Calculated properties

| crystal | symmetry | case | theory | remark | substitution energy E$_{sub}$ [eV] |
|---|---|---|---|---|---|
| orthorhombic palladium diselenide | - | hafnium dopant on a palladium site (HfPd), 1 in 8 | SevenNet-l3i5 (machine-learned potential) | - | -1.82 |
| Sc$_2$MnPd$_9$ | P4/mmm | lutetium dopant on a scandium site (LuSc), 1 in 4 | HSE | - | -0.09 |
| LiZn$_2$GaS$_4$ | I$\bar{4}$2m | aluminum dopant on a zinc site (AlZn), 1 in 8 | r²SCAN | - | 1.35 |
| Ba$_5$V$_5$O$_{14}$ | P$\bar{3}$m1 | molybdenum dopant on a vanadium site (Mo$_{\mathrm{V}}$) (site 2 of 3), 1 in 5 | r²SCAN+rVV10 | - | 2.58 |
| AgHg$_2$BSe$_4$ | I$\bar{4}$ | bismuth dopant on a mercury site (BiHg) (site 1 of 2), 1 in 8 | N12 | doubtful: it includes the strain energy of another functional's geometry | 0.55 |
| Nb$_5$Se$_4$ | I4/m | zinc dopant on a niobium site (ZnNb) (7-fold site), 1 in 15 | GGA-PBEsol | - | 1.42 |
| LaYIn$_6$ | P4/mmm | thallium dopant on an indium site (TlIn) (next to 8 In, 2 La and 2 Y), 1 in 24 | GGA-PBEsol | - | 0.22 |
| Co2Al5 | P63/mmc | Cd substituting for Al (next to 10 Al and 3 Co), 1 in 20 | PET-OMat-S (machine-learned potential) | - | 1.06 |
| ordered Si$_{0.5}$Ge$_{0.1875}$Sn$_{0.3125}$ | P1 | arsenic dopant on a tin site (AsSn) (next to 1 Ge and 3 Si), 1 in 10 | r²SCAN+SOC | doubtful: it includes the strain energy of another functional's geometry | 0.47 |
| Ni$_3$Zn$_4$ | P6$_3$/m | aluminum dopant on a zinc site (AlZn) (next to 9 Ni and 3 Zn), 1 in 16 | PET-OMat-S (machine-learned potential) | - | -0.82 |
| GdAlO3 perovskite | Pnma | Si substituting for Al, 1 in 8 | GGA-PBEsol | - | 2.25 |
| Fe6CoSi | P4/mmm | Al substituting for Si, 1 in 4 | r²SCAN | - | 0.14 |